r2SCAN run on carbon [Fd-3m], shear displacement of 1/2[1-10] across the (111) slip plane, in the shuffle set (remark: not checked against measurements) finished: unstable stacking energy, atoms relaxed laterally as well as along the fault normal = 8866 mJ/m², normalised shear displacement at the peak of the γ-line, relaxed laterally and along the normal = 0.5
LAK on r2SCAN geometries run on amorphous InGaZnO4, H atom (of a hydroxyl; nearest O at 0.972 and 1.91 Å; its O has Zn at 1.94 Å (which has 4 O), In at 2.09 Å (5 O)) at interstitial H (charge +1; as a hydroxyl; nearest metals In at 2.6 Å, Ga at 2.7 Å, Zn at 2.7 Å, Zn at 2.8 Å and Ga at 3.0 Å) (remark: such values missed their lab check, which had only other elements; a learned potential made the glass) finished: ²H quadrupole coupling constant C_Q = 0.270 MHz, quadrupole asymmetry parameter η = 0.04